With r2SCAN meta-GGA, we obtain for Zn2LaAs2 in P-3m1 a density of 6.332 g/cm³, a mean distance to the nearest neighbour of 2.655 Å, a lattice constant a of 4.291 Å, a lattice constant c of 6.899 Å and a mean distance from the Zn site to its 4 nearest neighbours of 2.542 Å.